Calculated properties

When tetragonal BaFeSi4O10 (P4/nmm, #129) is calculated with r²SCAN+U, the electron effective mass is 0.54 m₀.

We ran r²SCAN+U on Na2CeScCl8 (P2/m) and found that its electron effective mass is 8.70 m₀.

We ran DFT-r2SCAN on orthorhombic AlPu3S6 (Cmc2_1, #36) and found that its electron effective mass is 20.00 m₀.

We ran r²SCAN+rVV10 on CsNaS (P4/nmm) and found that its electron effective mass is 0.68 m₀.